DFT results

| compound | symmetry | case | functional | volume per atom [Å³/atom] |
|---|---|---|---|---|
| cobalt hafnium fluoride (CoHfF₆) | #166 | - | r2SCAN+U | 16.4 |
| Zr3Nb2Rh3 | P63/mcm | - | DFT (PBE) | 18.5 |
| LuSI | #59 | - | r2SCAN+rVV10 | 32.1 |
| HoScS3 | R32 | - | r2SCAN+rVV10 | 22.8 |
| LiTlHgTe2 | I-4m2 | - | r2SCAN meta-GGA | 30.4 |
| rubidium magnesium vanadium fluoride (Rb₂MgVF₆) | #225 | - | r2SCAN+U | 14.0 |
| Ni2TeSe3 | P21 | no spin | r2SCAN meta-GGA | 18.3 |
| titanium vanadium hydride (TiV₂H₆) | #71 | spin-unpolarized | r2SCAN meta-GGA | 6.4 |
| lutetium mercury fluoride (Lu₂HgF₆) | #225 | - | r2SCAN meta-GGA | 17.9 |
| thallium scandium telluride (TlScTe₂) | #166 | - | r2SCAN+rVV10 | 31.2 |
| Ca2LaAl4B12 | P4/mmm | - | DFT (PBE) | 12.9 |
| Mn₄NI₅ | #82 | - | r2SCAN+U+rVV10 | 32.2 |